DFT results

| Formula | Space group | System | Theory | Remark | Result | observed |
|---|---|---|---|---|---|---|
| Nb$_{5}$P | No. 65 | - | r²SCAN | - | density of states within about 0.2 eV of the Fermi energy 0.652 states/eV per atom | - |
| C$_{22}$H$_{24}$O$_{4}$ | No. 2 | - | LDA | doubtful | directionally averaged hole effective mass (harmonic mean) 7.243 m0 | - |
| Ti$_{4}$CrMoNi$_{2}$ | No. 123 | - | r2SCAN+rVV10 | - | calculated band gap 0.00 eV | - |
| AgGa$_{2}$S$_{3}$Cl | No. 8 | - | PET-MAD-S 1.6 (machine-learned potential) | - | formation enthalpy -0.83 eV atom⁻¹ | - |
| TiSHCl | No. 160 | (0001) plane strained biaxially by +1.6% | r2SCAN+D3(BJ) | - | atomic volume 14.9 Å^3/atom | - |
| NaBa$_{4}$Ta$_{3}$O$_{12}$ | No. 229 | applied [110]–[001] shear of +4.5% | r²SCAN | - | energy relative to the unstrained structure 7.562 meV/atom; shear stress component 3.795 GPa | - |
| Fe4CoAl2 | R-3m | - | PBEsol | - | net magnetic moment μ 1.08 μB per atom | - |
| La$_{2}$Ir$_{3}$GaSi$_{4}$ | No. 115 | - | PBEsol | - | atomic volume 17.7 Å^3/atom | - |
| ordered Cd$_{0.625}$Hg$_{0.375}$Se$_{0.75}$Te$_{0.25}$ | No. 160 | - | PET-MAD-S 1.6 (machine-learned potential) | - | incompressibility 44 GPa | - |
| Nb$_{4}$GaC$_{2}$P | No. 187 | - | MACE-MPA-0 (machine-learned potential) | - | incompressibility 195 GPa | - |
| ZnGaF$_{5}$ | No. 71 | - | HSE06 | - | calculated band gap 6.45 eV | - |
| Cs2AuI3Br2 | P-1 | - | r²SCAN | - | atomic volume 44.8 Å^3/atom | - |
| LaAsSb | P4/nmm | - | r²SCAN | - | formation enthalpy -1.04 eV atom⁻¹ | - |
| MgTi$_{4}$N$_{5}$ | No. 71 | - | PBEsol | - | density of states within about 0.2 eV of the Fermi energy 0.313 states/eV per atom; Hill shear modulus 199.8 GPa; Young's modulus (Voigt–Reuss–Hill average) 480.5 GPa; Hill-averaged Poisson ratio 0.202; longitudinal wave speed c$_{L}$ in a polycrystal 10.28 km/s; polycrystalline shear wave velocity 6.278 km/s | - |
| VAu$_{4}$ | No. 12 | (001) plane strained biaxially by -2.4% | r²SCAN | - | atomic volume 16.8 Å^3/atom | - |
| Rh$_{6}$CoNiAl$_{8}$ | No. 139 | (001) plane strained biaxially by +3% | PBEsol | - | atomic volume 13.2 Å^3/atom | - |
| alpha-PbO | - | applied [100]–[001] shear of +2.25% | HSE06 | - | calculated band gap 1.89 eV | unstrained PbO (tetragonal, P4/nmm): band gap 1.9 eV (indirect) |
| Ca$_{2}$AuC | No. 63 | - | r²SCAN | - | density of states within about 0.2 eV of the Fermi energy 0.609 states/eV per atom | - |
| Ta$_{2}$WB$_{6}$ | No. 166 | +2% [11$\bar{2}$0] uniaxial strain | LAK | - | density of states within about 0.2 eV of the Fermi energy 0.357 states/eV per atom | - |
| TiCuAgF8 | P3m1 | at 4 GPa | r²SCAN | - | unit cell dimension a 6.276 Å; lattice parameter c 3.991 Å; calculated density 4.528 g/cm^3; average nearest-neighbor distance ⟨d$_{NN}$⟩ 1.909 Å; shortest F nearest-neighbour distance 1.851 Å; first-shell F bond distance (max.) 1.999 Å | - |
| In5GaTe8 | I-4 | - | r²SCAN | - | calculated density 5.936 g/cm^3; average nearest-neighbor distance ⟨d$_{NN}$⟩ 2.819 Å; unit cell dimension a 10.16 Å; lattice parameter c 9.023 Å; mean distance between the Te site and its first-shell neighbors 2.937 Å | - |
| Fe7Al2 | P-3m1 | - | PET-OMat-S (machine-learned potential) | - | Hill shear modulus 70.67 GPa; Young's modulus (Voigt–Reuss–Hill average) 182.8 GPa; second-order elastic constant C$_{11}$ 279.2 GPa; second-order elastic constant C$_{12}$ 91.80 GPa; second-order elastic constant C$_{13}$ 60.81 GPa; second-order elastic constant C$_{33}$ 345.1 GPa | - |
| Ca4Cu4TeSSe4 | P-1 | - | r²SCAN | - | directionally averaged hole effective mass (harmonic mean) 0.412 m0 | - |
| VZnGa$_{2}$ | No. 119 | - | PET-MAD-S 1.6 (machine-learned potential) | - | atomic volume 14.1 Å^3/atom | - |
| Zr$_{2}$Sn | No. 194 | - | MS2 | doubtful: it includes the strain energy of another functional's geometry | relative total energy (I4/mcm phase taken as zero) -37.02 meV/atom | - |
| Zr$_{5}$Ni$_{3}$ | No. 123 | - | r²SCAN | - | calculated density 7.285 g/cm^3; average nearest-neighbor distance ⟨d$_{NN}$⟩ 2.775 Å; unit cell dimension a 3.205 Å; lattice parameter c 14.03 Å; mean distance between the Zr site and its first-shell neighbors 3.045 Å | - |
| Nb$_{2}$MoO$_{6}$ | No. 162 | - | MS-PBEl | - | density of states within about 0.2 eV of the Fermi energy 0.702 states/eV per atom | - |
| Zn2In2GaGe | P1 | +0.8% biaxial strain in the (001) plane | r²SCAN | - | calculated band gap 0.00 eV | - |
| C$_{5}$H$_{12}$O$_{4}$ | No. 82 | - | DD-RSH-CAM | - | calculated band gap 9.74 eV | - |
| C$_{5}$RuSe$_{5}$ | No. 15 | - | BEEF-vdW | - | electron band mass 3.26 m0 | - |
| ordered Li$_{3}$Sr$_{2}$Ta$_{0.5}$Nb$_{0.5}$N$_{4}$ | No. 5 | - | PBEsol | - | calculated band gap 2.53 eV | - |
| BaGaBO$_{4}$ | No. 62 | - | TASK | - | calculated minimum direct band gap 5.837 eV | - |